- monoclinic HfO2 (P21/c), Al on Hf's site next to interstitial H, charge -2, C1 symmetry, atom: the defect's H, with 3 Hf and 6 O as neighbours: DFT (r2SCAN) single-atom (Einstein) wavenumber (stiffest axis, with all other atoms held) 1391 cm-1, single-atom (Einstein) wavenumber (middle axis, with all other atoms held) 1290 cm-1, single-atom (Einstein) wavenumber (softest axis, with all other atoms held) 918 cm-1
- beta-trisilicon tetranitride, O_N-P_Si associate, charge -2, C1 symmetry, atom: the defect's O, with 2 Si as neighbours: HSE06 at r²SCAN's lattice single-atom (Einstein) wavenumber (stiffest axis, with all other atoms held) 908 cm-1
- alpha-quartz silicon(IV) oxide (P3221, No. 154), N_O-Sn_Si associate, charge -1, C1 symmetry, atom: the defect's N, with 1 Si and 1 Sn as neighbours: DFT (r2SCAN) single-atom (Einstein) wavenumber (stiffest axis, with all other atoms held) 1005 cm-1, single-atom (Einstein) wavenumber (middle axis, with all other atoms held) 568 cm-1, single-atom (Einstein) wavenumber (softest axis, with all other atoms held) 243 cm-1
- 4H-carborundum, F_C-Si_C associate, 4H polytype, charge +3, C1 symmetry, atom: the defect's F, with 2 Si as neighbours: HSE06 at r²SCAN's lattice (remark: the structure may be metastable in r2SCAN) single-atom (Einstein) wavenumber (stiffest axis, with all other atoms held) 361 cm-1
- elemental silicon-I, C_i-F_i associate, charge 0, Cs symmetry, atom: the defect's F, with 1 Si as neighbours: DFT (r2SCAN) single-atom (Einstein) wavenumber (stiffest axis, with all other atoms held) 591 cm-1, single-atom (Einstein) wavenumber (middle axis, with all other atoms held) 272 cm-1, single-atom (Einstein) wavenumber (softest axis, with all other atoms held) 236 cm-1
- indium gallium zinc oxide (P2/m, No. 10), Mg_Zn defect, Ga and Zn ordered in rows, charge 0, Cs symmetry, atom: the defect's Mg, with 5 O as neighbours: DFT (r2SCAN) single-atom (Einstein) wavenumber (stiffest axis, with all other atoms held) 409 cm-1, single-atom (Einstein) wavenumber (middle axis, with all other atoms held) 405 cm-1, single-atom (Einstein) wavenumber (softest axis, with all other atoms held) 343 cm-1